Simulation summary

GaAlP2 (Pmn21), -3% biaxial strain in the (001) plane
functional: PET-OMAD-S+D3(BJ) (machine-learned potential)
elastic strain energy: 14.15 meV atom⁻¹
mean in-plane stress σ∥ (positive = tensile): -3.957 GPa